First-principles data

* Hf2NbS10Zr2 (space group P-3m1), neutral S antisite on the Hf site, relative to the pure elements, supercell of 45 atoms: r²SCAN (remark: doubtful: it includes the strain energy of another functional's geometry) formation enthalpy 7.24 eV
* Ge3La4 (space group I-43d), neutral La vacancy defect, Ge-rich case, periodic cell with 28 atoms: GGA-PBEsol formation enthalpy 1.87 eV
* ordered NaGaS0.5Se1.5 (space group C2), neutral Ga vacancy defect, relative to the pure elements, supercell of 48 atoms: DFT-LDA (remark: doubtful: it includes the strain energy of another functional's geometry) formation enthalpy 3.72 eV
* Ga4IrLa2Pt3 (space group P-4m2), neutral La vacancy defect, relative to the pure elements, supercell of 30 atoms: PET-OMAD-S (machine-learned potential) formation enthalpy 3.95 eV
* Ge2Nb3SiTi3 (space group P31m), neutral Nb antisite on the Ti site, relative to the pure elements, supercell of 27 atoms: HSE (remark: doubtful: it includes the strain energy of another functional's geometry) formation enthalpy 0.77 eV
* Zr2InAl (space group P4/mmm), neutral Al vacancy, 32-atom cell, from the pure elements: GGA-PBEsol formation enthalpy 2.86 eV
* Al2Ga2N3P (space group Cmm2), neutral P antisite on the N site (site 2 of 2), relative to the pure elements, supercell of 32 atoms: DFT-LDA (remark: doubtful: it includes the strain energy of another functional's geometry) formation enthalpy 1.50 eV
* CoFe6Ni (space group R-3m), neutral Fe vacancy defect (next to 1 Co, 4 Fe and 3 Ni), relative to the pure elements, supercell of 32 atoms: SevenNet-l3i5 (machine-learned potential) formation enthalpy 1.38 eV
* GaRh4Sc2Zn (space group P4/mmm), neutral Rh antisite on the Sc site (site 1 of 2), relative to the pure elements, supercell of 32 atoms: MS-B86bl (remark: doubtful: it includes the strain energy of another functional's geometry) formation enthalpy 2.65 eV
* HfN6Nb3Ta2 (space group P-6m2), neutral N interstitial, relative to the pure elements, supercell of 48 atoms: r²SCAN formation enthalpy 4.38 eV
* LaAg2Zn (space group R-3m), neutral Ag-on-Zn antisite, 32-atom cell, from the pure elements: GGA-PBEsol formation enthalpy 0.16 eV
* Cd2MgSe6Zn3 (space group Cm), neutral O interstitial, relative to the pure elements, supercell of 36 atoms: r²SCAN formation enthalpy -0.27 eV
* Ti2SbTe2 (space group R-3m), neutral Te vacancy, 35-atom cell, from the pure elements: PET-OMAD-S (machine-learned potential) (remark: doubtful: it includes the strain energy of another functional's geometry) formation enthalpy 2.32 eV
* Ag3Ba2PdSb4 (space group P-4m2), neutral Ag interstitial, relative to the pure elements, supercell of 30 atoms: PET-OMAD-S (machine-learned potential) formation enthalpy 0.84 eV
* Ga3HfRh4 (space group P4/mmm), neutral Rh antisite on the Ga site (site 1 of 3), relative to the pure elements, supercell of 32 atoms: r2SCAN+SOC formation enthalpy 2.07 eV
* In2RhS4 (space group Imma), neutral In interstitial, relative to the pure elements, supercell of 28 atoms: MS-B86bl (remark: doubtful: it includes the strain energy of another functional's geometry) formation enthalpy 1.13 eV
* ordered In0.5Al0.5Sb (space group R3m), neutral In antisite on the Al site (site 1 of 2), relative to the pure elements, supercell of 32 atoms: vdW-DF2 (remark: doubtful: it includes the strain energy of another functional's geometry) formation enthalpy 0.89 eV
* HTaTe2 (space group R3m), neutral Te vacancy defect (site 1 of 2), relative to the pure elements, supercell of 28 atoms: rVV10 formation enthalpy 1.85 eV
* LaLuO2 (space group R-3m), neutral La vacancy defect, relative to the pure elements, supercell of 28 atoms: r2SCAN+D3(BJ)-ATM formation enthalpy 1.37 eV
* ordered Sn0.5Ge0.5Te (space group C2), neutral Ge antisite on the Sn site (site 3 of 3), relative to the pure elements, supercell of 36 atoms: GGA-PBEsol formation enthalpy 0.43 eV
* Ca3Pt4Ga4 (space group I-42m), neutral Ca vacancy (site 1 of 2), 33-atom cell, from the pure elements: vdW-DF (remark: doubtful: it includes the strain energy of another functional's geometry) formation enthalpy 2.11 eV
* Al3W (space group Pmm2), neutral W antisite on the Al site (site 1 of 3), Al-rich case, periodic cell with 32 atoms: rev-vdW-DF2 (remark: doubtful: it includes the strain energy of another functional's geometry) formation enthalpy 1.32 eV
* AgPd2Sr5 (space group Fmmm), neutral Sr interstitial, relative to the pure elements, supercell of 32 atoms: GGA-PBEsol (remark: doubtful: it relaxed to a cell whose proportions differ from the given one's by over 8%) formation enthalpy 2.44 eV
* RuV2 (space group P-3m1), neutral vanadium vacancy defect (next to 5 Ru and 9 V), V-rich case, periodic cell with 36 atoms: r2SCAN+SOC (remark: doubtful: it includes the strain energy of another functional's geometry) formation enthalpy 3.18 eV
* Sr3HfV2O9 (space group P-3m1), neutral H interstitial, 30-atom cell, from the pure elements: GGA-PBEsol formation enthalpy 2.82 eV
* BaGa6Pd (space group P4/mmm), neutral Ga antisite on the Pd site, relative to the pure elements, supercell of 32 atoms: SOGGA11 (remark: doubtful: it includes the strain energy of another functional's geometry) formation enthalpy 1.34 eV
* Ba5Ca4Sr4 (space group P-1), neutral Ba vacancy defect (site 1 of 3), relative to the pure elements, supercell of 26 atoms: GGA-PBEsol formation enthalpy 1.02 eV
* Al3GaN3P (space group Cm), neutral O interstitial, relative to the pure elements, supercell of 32 atoms: HSE (remark: doubtful: it includes the strain energy of another functional's geometry) formation enthalpy -1.09 eV
* MgPd12Sc3 (space group P4/mmm), neutral Sc vacancy defect (site 2 of 2), relative to the pure elements, supercell of 32 atoms: r2SCAN+D3(BJ) formation enthalpy 5.23 eV
* Au6In2Sn (space group C2/m), neutral Au vacancy defect (next to 5 Au, 4 In and 1 Sn), relative to the pure elements, supercell of 27 atoms: HSE (remark: doubtful: it includes the strain energy of another functional's geometry) formation enthalpy 0.25 eV
* Mg2Fe3P (space group R-3m), neutral Fe vacancy, 24-atom cell, from the pure elements: HSE (remark: not the ground state; doubtful: it includes the strain energy of another functional's geometry) formation enthalpy 0.39 eV
* ordered Sn0.6Ge0.1Si0.3 (space group R3m), neutral Sn antisite on the Si site (next to 1 Ge and 3 Si), relative to the pure elements, supercell of 30 atoms: TPSS (remark: doubtful: it includes the strain energy of another functional's geometry) formation enthalpy -0.59 eV